Computed values

crystal & symmetry & system & method & remark & surface energy γ [J/m2] \\
\hline
Ga₅Ag₁₃(1 0 1) surface & Pm & - & r2SCAN & - & 0.9 \\
ZnMg₈N₆(0 3 1) surface & C222 & - & r2SCAN & - & 0.7 \\
NbSeOF7 & Pnma & (001) surface & r2SCAN+rVV10 & - & 0.2 \\
Sr3Mg16 & P63/mmc & (11-20) surface & r2SCAN & - & 0.7 \\
GaAg₅(0001) surface & P6̄2m & - & r2SCAN+rVV10 & - & 1.2 \\
GaCo₃Fe₂(112̄1) surface & P3̄m1 & - & r2SCAN & - & 2.6 \\
pyrite-type CdS2 & Pa-3 & (511) surface & r2SCAN+rVV10 & may be polar & 0.7 \\
Sc₂C(0001) surface & P3̄m1 & - & r2SCAN & - & 1.0 \\